{"compound": "Co2CrGe", "space_group": "P63/mmc, no. 194", "system": "double counting: fixed, bands: pbesol, kelvin: 600", "method": "PBEsol+DMFT at 600 K with a fixed double counting, paramagnetic", "DMFT bandgap E_g in the PM phase [eV]": 0.0, "largest dynamically screened local magnetic moment along a single axis in the paramagnetic phase (DMFT) [μB]": 2.17, "largest unscreened (instantaneous) local moment along one axis within DMFT [μB]": 2.96}
{"compound": "Al2V3SiO8", "space_group": "Amm2, no. 38", "method": "r²SCAN+U", "mean atomic volume [Å³ per atom]": 9.8}